Computed values

HSE06@PBE predicts that BiSbTe2Se in R3m has a calculated band gap of 0.47 eV.
PBEsol predicts that cotunnite-type barium chloride has a calculated band gap of 4.88 eV.
LDA gives the (11-20) surface of Al2PAs in R3m (7.9 Å film) a calculated band gap of 1.17 eV.
PBEsol gives ordered Ge0.5Si0.5O2 in F222 a calculated band gap of 3.40 eV.
PBE+D3(BJ) gives the cubic CsO4Cl (110) surface in F-43m (8.6 Å film) (remark: doubtful: the cell's symmetry or starting geometry may have kept it from a lower structure) a calculated band gap of 4.83 eV.
HSEsol gives Mg2CdZn3O6 in Cm a calculated band gap of 2.67 eV.
PBE+D3 gives the (11-20) surface of MgPb2 in P-6m2 (3.5 Å film) a calculated band gap of 0.00 eV.
In experiments on bulk Ga2S3 (Cc), the band gap is 2.8 eV. HSE06@PBE gives the gallium sesquisulfide (11-20) surface in R-3 (6.2 Å film) (remark: doubtful: the cells may differ in a second way, such as a distortion that only some of them made, so their differences needn't come from the stated change) a calculated band gap of 3.29 eV.
PW91 predicts that YZrPt2 in Amm2 has a calculated band gap of 0.00 eV.
PBEsol gives the InGa2As2Sb (11-20) surface in P3m1 (8.4 Å film) a calculated band gap of 0.82 eV.
optB86b-vdW predicts that BeZnO2 in P3m1 has a calculated band gap of 2.20 eV.
HSEsol predicts that the (010) surface of Ti2CrN3 in Immm (8.3 Å film) has a calculated band gap of 0.00 eV.
revPBE+D3(BJ) predicts that a 2D sheet of BiSb3Se2Te4 in Cm (1 layer) has a calculated band gap of 0.78 eV.
PBEsol gives MnPd2Li in Fm-3m a calculated band gap of 0.00 eV.
PBE gives CsAg2Cl2I in P21/m a calculated band gap of 2.30 eV.
PBE+D3(BJ) gives Sb2OTe2 in C2/m a calculated band gap of 0.00 eV.